Task: estimate the RPBE at r2SCAN's lattice result for interstitial H next to interstitial O in monoclinic HfO2 (P21/c) (charge -1, C1 symmetry).
Answer: H-O bond distance at the defect site 0.972 Å and d(H···O) from the defect H to the closest acceptor it faces 1.94 Å

Task: estimate the PBEsol at r2SCAN's lattice result for a pair made of a vacant Zn site and interstitial H in zinc oxide (defect charge -1, Cs point symmetry) (remark: further local modes may be missing).
Answer: H-O bond distance at the defect site 0.996 Å and d(H···O) from the defect H to the closest acceptor it faces 2.488 Å